First-principles data

compound & space group & case & method & remark & result \\
\hline
amorphous InGaZnO$_{4}$ with a low mass density of 5.53 g cm⁻³ & - & O atom (bonded to 2 Ga and 1 Zn; 2.96 Å from the defect) at interstitial H (charge +1; as a hydroxyl; nearest metals Zn at 2.3 Å, Ga at 2.4 Å, Zn at 2.8 Å, Zn at 2.9 Å and Zn at 3.1 Å) & HSE06 on r²SCAN geometries & such values missed their lab check; a learned potential made the glass & C_Q(¹⁷O) 5.87 MHz \\
gaseous WMe5 & - & name: pentamethyltungsten & ωB97M-V//ωB97X-D3(BJ) & - & ΔE for cation relaxation from the neutral equilibrium structure -0.19 eV \\
4H-carborundum & - & O dopant on a C site (OC), 4H polytype, hexagonal (h) C site, charge +1, 1 unpaired electron, no free-carrier scattering, 1e20 defects/cm³ & PBEsol (partly with r²SCAN force constants) + T-matrix and Boltzmann transport & the same calculation in r2SCAN missed its lab check on dopants that give free carriers; the defect's scattering is probably a little low; leaves out scattering by the defect's spin or reorientation; from a small supercell, whose images affect the defect strongly & mean phonon-defect scattering rate τ⁻¹ at a frequency of 2 THz 0.54 ns⁻¹; mean phonon-defect scattering rate τ⁻¹ at a frequency of 3 THz 3.9 ns⁻¹; mean phonon-defect scattering rate τ⁻¹ at a frequency of 4 THz 23 ns⁻¹; mean phonon-defect scattering rate τ⁻¹ at a frequency of 6 THz 140 ns⁻¹; mean phonon-defect scattering rate τ⁻¹ at a frequency of 8 THz 110 ns⁻¹; mean phonon-defect scattering rate τ⁻¹ at a frequency of 12 THz 97 ns⁻¹ \\
adsorbed HfF$_{4}$ on CH$_{3}$-terminated amorphous SiO$_{2}$, with 4.1 CH$_{3}$ per nm² bonded to surface Si & - & coverage 0.69 per nm², intact & HSE06-D3//r²SCAN+rVV10 & not checked against measurements; one small patch, and a learned potential made the glass & adsorption energy E$_{ads}$ (negative = exothermic) -0.93 eV \\
gas-phase dissociation Mo(cod)(CO)⁺ → Mo(cod) + CO⁺ & - & cod: 1,5-cyclooctadiene & ωB97M-V//ωB97X-D3(BJ) & not checked against measurements & dissociation energy (T = 0 K) 9.88 eV \\
amorphous In-Ga-Zn-O (In:Ga:Zn = 1:1:4) & - & O atom (bonded to 1 In and 3 Zn; 3.82 Å from the defect) at interstitial H (charge -1; as a hydroxyl; nearest metals Zn at 2.5 Å, Zn at 2.5 Å, Zn at 2.5 Å, Zn at 2.6 Å and Zn at 3.1 Å) & r²SCAN & such values missed their lab check; a learned potential made the glass; metals trap two of the electrons, and in HSE06 such forms are almost never as stable as charge +1 & C_Q(¹⁷O) 1.30 MHz; asymmetry parameter of the nuclear quadrupole interaction 0.78 \\
baddeleyite-type hafnium(IV) oxide & - & Ru dopant on a Hf site (RuHf), net spin 1 μB at charge -3 and 0 μB at charge -4, in a metastable form at charge -3 & HSE06 & one charge is never the lowest (negative U); a lower electronic state was found; such energies were too low in their lab check & vertical optical ionization energy, electron to the conduction band, initial charge state -4 2.63 eV \\
Ta & Im-3m & in compression along [111], other stresses relaxed & RPBE & - & true stress in compression at 0.8% strain 1.52 GPa; true stress in compression at 2% strain 3.83 GPa; true stress in compression at 4% strain 7.30 GPa; true stress in compression at 6% strain 10.5 GPa; true stress in compression at 8% strain 15.8 GPa \\
amorphous In-Zn oxide (In:Zn = 1:1) & - & O atom (bonded to 2 In and 1 Zn; 3.28 Å from the defect) at interstitial H (charge -1; as a hydroxyl; nearest metals Zn at 2.4 Å, Zn at 2.6 Å, Zn at 2.7 Å, Zn at 2.7 Å and Zn at 2.9 Å) & LAK on r²SCAN geometries & such values missed their lab check; a learned potential made the glass; it may ionize in a larger cell; metals trap two of the electrons, and in HSE06 such forms are almost never as stable as charge +1; includes a lasting rearrangement of the glass & C_Q(¹⁷O) 3.73 MHz \\
bond scission in a free Si(NH$_{2}$)$_{2}$ molecule to form Si(NH$_{2}$) and NH$_{2}$ & - & - & CCSD(T)//ωB97X-D3(BJ) & not checked against measurements & bond dissociation energy at 0 K 4.25 eV \\
bixbyite diindium trioxide & Ia$\bar{3}$ & Bi dopant on an In site (BiIn), on the In site with 6 O neighbours at a mean 2.19 Å, net spin 1 μB at charge +1 and 0 μB at charge 0 & HISS & such barriers missed their lab check, and real ones can be far lower & electron capture barrier E$_{b}$ (classical, CCD, initial charge state q = +1) 0.07 eV; Marcus-theory energy barrier to electron capture, initial charge +1 0.06 eV \\
polar o-phase (Pca21) ZrO$_{2}$ (111) film with 2 layers of metal ions and vacuum on both sides & - & polar axis c, with 4 H2O taken up on each face per 46 Å² cell & HSE06 on r²SCAN+rVV10 geometries & not checked against measurements; some molecules are loosely bound and turn easily; sensitive to the arrangement of H & vacuum level on the side the polarization points toward minus that on the opposite side -0.38 eV; ΔIP vs. bare film (bulk VBM reference, mean of both surfaces) -1.31 eV \\
ScF3(100) at its sixfold site & - & reaction Sc(CH3)2* + F* → Sc vacancy + ScF(CH3)2(g) at a top Sc atom (originally bonded to 6 F), 1.62 nm² cell & RPBE//r²SCAN+rVV10 & not checked against measurements; includes a rearrangement of the surface; the vacancy's form may be peculiar to r2SCAN+rVV10 & energy cost of releasing the etch product from the surface into the gas phase 3.45 eV \\
aluminium nitride & - & Ni dopant on an Al site (NiAl), net spin 3 μB at charge 0 and 2 μB at charge -1 & HSE06 & such energies were too low in their lab check & vertical emission energy for radiative capture of an electron by the defect in charge state 0 2.70 eV; vertical optical ionization energy, electron to the conduction band, initial charge state -1 4.04 eV; photon energy of vertical emission on hole capture at charge -1, if radiative 1.55 eV; vertical optical ionization energy, hole to the valence band, initial charge state 0 2.90 eV \\
an O vacancy in amorphous Ga2O3 & - & 180-atom sample no. 1 & HSE06 + transition-state theory with r²SCAN prefactors & a learned potential made the glass; not checked against measurements; the highest saddle's energy is only estimated & log10 of the defect diffusion coefficient in cm²/s for charge state +2 at 100 °C -27.9; log10 of the defect diffusion coefficient in cm²/s for charge state +2 at 200 °C -22.1; log10 of the defect diffusion coefficient in cm²/s for charge state +2 at 300 °C -18.3; log10 of the defect diffusion coefficient in cm²/s for charge state +2 at 400 °C -15.6 \\
polar o-phase (Pca21) HfO$_{2}$ (001) film with 6 layers of metal ions and vacuum on both sides & - & polar axis c, 1×2 cell, with 2 × (OH⁻ added on the positive face and H⁺ added on the negative face), doped with 1 Ce for Hf per 52 Å² cell, dopants in the outermost cation layer at the polarization's negative face & r²SCAN on r²SCAN+rVV10 geometries & the same calculation in r2SCAN+rVV10 missed its lab check; includes a lasting rearrangement of the host with the dopants in the middle & segregation energy from the film's middle (negative if favorable) -1.009 eV per Ce \\
t-phase Hf$_{0.5}$Zr$_{0.5}$O$_{2}$ (space group P42/nmc) with 6.25 cation% Ce & - & clamped to the polar phase's (001) plane at -3% biaxial strain, in its own lowest orientation, one quasi-random Hf15Zr15Ce2O64 cell & HSE06 on r²SCAN+rVV10 geometries & not checked against measurements & shift of the highest occupied level from its position in the polar Pca2_1 film, using anion alignment -0.12 eV; conduction-band-minimum shift from the polar Pca21 film's value, anion-aligned 0.01 eV \\
fully strained (unrelaxed in-plane) epitaxial Nb layer on Mg(0001) & - & - & PBEsol & the same calculation in r2SCAN+rVV10 missed its lab check on wetting; the program warned about an electronic state & cohesive energy per atom of the first monolayer on the substrate, including film–substrate bonding, vs. free atoms (positive = bound) 5.81 eV \\
amorphous In-Ga-Zn-O (In:Ga:Zn = 2:1:1) & - & Zn atom (bonded to 4 O at 1.94 to 2.01 Å), defect-free, quenched sample 2 & r²SCAN with semicore states & such values missed their lab check; a learned potential made the glass & ⁶⁷Zn quadrupole coupling C_Q (eQV_zz/h) 21.0 MHz \\
vacant O site near the interface of orthorhombic-phase Hf$_{0.5}$Zr$_{0.5}$O$_{2}$(100) on amorphous SiO$_{2}$ & - & 5.0 Å into the amorphous SiO2 from interface 1, total charge 0, reaction: Si-Si + H2 → Si-H + H-Si & HSE06 + transition-state theory with a kT/h prefactor & one path at one site in one model; may include a change elsewhere in the stack; not checked against measurements & log10 of the forward rate constant (s⁻¹) from the ZPE-corrected barrier at 125 °C -14.5; log10 of the forward rate constant (s⁻¹) from the ZPE-corrected barrier at 400 °C -3.1; common logarithm of the zero-point-corrected back-reaction rate in s⁻¹ at 125 °C -21.4; common logarithm of the zero-point-corrected back-reaction rate in s⁻¹ at 400 °C -7.1 \\
bare Ru(0001) surface & - & Ga atom (bonded to 3 C, and to 3 Ru of the surface) of intact adsorbed GaEt3, coverage 0.99 per nm² & r²SCAN ΔSCF on r²SCAN+rVV10 geometries & its lab check passed, but had no case like this; its calibration, in a metal, may not carry over; at best metastable, as a reacted form is lower & binding energy of the Ga 2p3/2 photoemission line (zero at the Fermi level, calibrated using one measured line) 1115.99 eV \\
the gas-phase dissociative electron attachment e⁻ + W(O)Me2 → W(O)Me⁻ + CH3 & - & - & ωB97M-V//ωB97X-D3(BJ) & not checked against measurements; a ground state's spin is unsure & 0 K thermochemical limit for the reaction 1.92 eV \\
Mo–O bond cleavage in MoO$_{2}$(OH)-OMoO$_{2}$OH (a cluster model of MoO$_{3}$) by H$_{2}$PO$_{4}$⁻ in aqueous solution & - & 3 further explicit waters, etchant at 1 mol/L, a path on which the metal first binds the new group & LC-ωPBE-D3(BJ)/SMD//B3LYP-D4 & this method missed its lab check; the vibrations don't confirm a saddle; includes the metal's uptake of water; the metal may hold too few waters; forms with a further bridge, which can be much lower, were left out & ΔG of TS2 vs. separated reactants (Mo–O cleavage, 25 °C) -13.0 kJ/mol \\
SiO$_{2}$ on Si$_{0.75}$Ge$_{0.25}$(110) pseudomorphic to Si & - & Ge atom (bonded to 2 Si at 2.42 to 2.53 Å and 1 Ge at 2.47 Å; 2.0 Å from the defect's centre; 6.3 Å into the Si0.75Ge0.25 from the interface) at a Si vacancy (charge 0; 4.5 Å into the Si0.75Ge0.25 from the interface) in a stack & HSE06 ΔSCF & atoms' shifts narrowly missed their lab check; one small model of the interface & E$_{B}$(Ge 2p, with defect) − E$_{B}$(Ge 2p, same atom without defect) 0.12 eV \\